First-principles data

- CuHMnNi<sub>2</sub> in No. 123: r2SCAN density 8.10 g/cm³, cohesive energy 3.84 eV/atom, states at Fermi level 0.193 per eV per atom